DFT results

Crystal & Space group & Method & Result \\
\hline
Ag$_{3}$Cu$_{4}$F$_{12}$ & C2/m, #12 & r²SCAN+U & Ag 4d PDOS per atom integrated over occupied states 9.7; barycentre of the filled part of the Ag 4d band referenced to the Fermi energy -1.66 eV; Cu 3d PDOS per atom integrated over occupied states 9.1; barycentre of the filled part of the Cu 3d band referenced to the Fermi energy -3.81 eV; F 2p PDOS per atom integrated over occupied states 5.7; barycentre of the filled part of the F 2p band referenced to the Fermi energy -4.13 eV \\
NH$_{4}$PbI$_{3}$ & Pnma, #62 & r²SCAN+rVV10 & electron density-of-states effective mass 1.3 m_0; effective density of states in the conduction band at 300 K 3.9e+19 cm^-3; spacing of the two lowest CBs 0.00 eV; hole effective mass m$_{h}$* 1.3 m_0; m$_{h}$* (DOS) 2.1 m_0; valence band effective density of states N$_{v}$ at 300 K 7.8e+19 cm^-3 \\
V$_{5}$Mn$_{4}$Ru & P4/mmm, #123 & DFT (r2SCAN) & electric field gradient V$_{zz}$ at Ru 2.54 ×10²¹ V/m²; η$_{Q}$(Ru) 0.00; magnitude of e²qQ/h at the Ru site 28.2 MHz; highest zero-field quadrupole resonance frequency of the Ru nuclei 8.47 MHz \\
FeAs$_{4}$ & C2/c, #15 & DFT (r2SCAN) & mean atoms-in-molecules (AIM) charge on Fe 0.33 e; mean atoms-in-molecules (AIM) charge on As -0.08 e \\
CoNi$_{3}$P$_{2}$ & Ibam, #72 & DFT (r2SCAN) & DOS(E$_{F}$) 0.51 per eV per atom \\
ScHfRuIr & F$\bar{4}$3m, #216 & DFT (r2SCAN) & average Bader volume of Sc 9.5 Å^3; average Bader volume of Hf 12.6 Å^3; average Bader volume of Ru 20.6 Å^3; average Bader volume of Ir 24.2 Å^3 \\
Ba$_{2}$AgZn$_{3}$Ga$_{4}$ & P$\bar{4}$m2, #115 & DFT (r2SCAN) & Ga 4s PDOS per atom integrated over occupied states 1.6; barycentre of the filled part of the Ga 4s band referenced to the Fermi energy -5.92 eV; Ga 4p PDOS per atom integrated over occupied states 2.9; barycentre of the filled part of the Ga 4p band referenced to the Fermi energy -2.17 eV \\
Ni5ZnB2 & Immm, No. 71 & DFT (r2SCAN) & Ni 3d PDOS at E$_{F}$ (states/eV/Ni atom) 0.37; Zn 3d PDOS at E$_{F}$ (states/eV/Zn atom) 0.007; B 2p PDOS at E$_{F}$ (states/eV/B atom) 0.21 \\